Within HISS, the (11-20) surface of Ba2Zn2SiSn (space group P-6m2) (4.5 Å film) is found to have an ionization potential of 3.19 eV. Ni_Ir in Ti5TaIr2 (space group P-4m2, No. 115) (1 in every 8 substituted) was studied in DFT-PBEsol, where its substitution energy equals 1.53 eV. The (10-11) surface of GaSb (gallium(III) antimonide) (space group R-3m, No. 166) (11.1 Å thin film) was studied in HSE12s, where its density of states within about 0.2 eV of the Fermi level equals 0.363 states/eV per atom. Within DFT-PBEsol, RbTeS2 (space group P1, No. 1) is found to have a mean electronic relative permittivity of 7.417 and a long-wavelength refractive index (mean over directions) of 2.723. Within optPBE-vdW, Fe3Co4NiB4 (space group Cm, No. 8) is found to have a density of states within about 0.4 eV of the Fermi level of 0.913 states/eV per atom, a spin polarisation near the Fermi level of -42.83 % and a largest spin moment on one atom of 2.110 μB. Experiment gives undoped Ga0.25Al0.75As (alloy, F-43m) a band gap of 2.0 eV (300 K, indirect, Schottky barrier photoresponse). Zn substituting for Al (site 2 of 3) in GaAl3As4 (space group P3m1) (1 in 12) was studied in DFT-PBEsol, where its calculated widest gap near the Fermi level equals 0.956 eV and its calculated gap between filled and empty levels equals 0.000 eV. Neutral Sc_Y in YSc2O4 (space group Cmcm, No. 63) (supercell size: 42 atoms) was studied in DFT (r2SCAN), where its mean outward shift of the defect site's first shell of neighbours equals -0.065 Å and its largest shift of a host atom equals 0.113 Å. Neutral Va_Bi in SmBi2O4Br (space group P4/mmm, No. 123) (vs. pure elements, 32 atoms/cell) was studied in DFT (r2SCAN) (remark: doubtful: the cell isn't fully relaxed), where its formation energy equals 5.31 eV. a (100)-oriented SrRhNiSb2 surface (space group P4/nmm, No. 129) (8.9 Å thin film) was studied in DFT-PBEsol, where its density of states within about 0.2 eV of the Fermi level equals 0.614 states/eV per atom. Within DFT (r2SCAN), ordered Ta0.5Nb0.5S2 (space group I41md, No. 109) is found to have a volume of 20.3 Å³/atom. Within DFT-PBEsol, neutral S_i in Zr2S3 (space group P-31c, No. 163) (supercell size: 40 atoms) is found to have a density of states within about 0.4 eV of the Fermi level of 0.410 states/eV per atom. Within DFT-PBEsol, CoPdSi (space group P4/nmm, No. 129) is found to have a density of states within about 0.4 eV of the Fermi level of 0.863 states/eV per atom. The (100) surface of Mg3SnSe4 (space group I-42m) (6.1 Å film) was studied in PET-MAD-S 1.6 (machine-learned potential), where its surface energy equals 0.67 J/m2. Within DFT (r2SCAN), NiSb2 (nickel diantimonide) (space group Pa-3, No. 205) is found to have a density of states within about 0.4 eV of the Fermi level of 0.321 states/eV per atom. Mg2ScPd2 (space group P-3m1, No. 164) was studied in r2SCAN+SOC, where its density of states within about 0.4 eV of the Fermi level equals 0.526 states/eV per atom. Y8P3Se4S (space group R-3m, No. 166) was studied in r2SCAN+SOC, where its density of states within about 0.4 eV of the Fermi level equals 0.335 states/eV per atom.